Q: What does DFT (LDA) give for InMnVCl6 in P312 (remark: doubtful: it relaxed to a cell whose proportions differ from the given one's by over 8%)?
A: The formation energy is -1.4 eV/atom.

Task: estimate the MACE-MPA-0+D3(BJ) (machine-learned potential) result for Ca3SeO6 in R-3.
Answer: formation energy -2.4 eV/atom

Task: estimate the DFT-HSE06 result for Mg4Sc3Ag in Im-3m (remark: doubtful: it includes the strain energy of another functional's geometry).
Answer: formation energy 0.0 eV/atom

Q: What does r²SCAN+SOC give for Ge3Pb3C2 in Pmm2?
A: The formation energy is 0.6 eV/atom.